Calculated properties

We ran PBEsol on HSE06 geometries on Sn on Hf's site next to Ta on Hf's site in monoclinic HfO2 [P21/c] (charge 0, spin 1/2, about C1 symmetry, nucleus: O with 2 Hf at 2.03 to 2.10 Å and 1 Sn at 2.05 Å, 2.05 Å from the atom with the most spin) (remark: this charge is never the stable one) and found that its isotropic part of the ¹⁷O hyperfine tensor is -53.9 MHz, its anisotropic ¹⁷O hyperfine coupling constant b (A∥ = a + 2b) is -8.58 MHz, its eQV_zz/h at the ¹⁷O nucleus is -2.35 MHz and its integrated spin magnetization in the atom's Voronoi volume is 0.057 electrons. When the reaction Al(CH3)(Cp)* → Al(CH3)* + (Cp)* on Al-terminated Ni2Al3(10-11) is calculated with r2SCAN+rVV10//rev-vdW-DF2 (remark: this method puts whole depositions too far uphill), the reaction energy E_rxn, non-interacting separate adsorbates is -0.94 eV.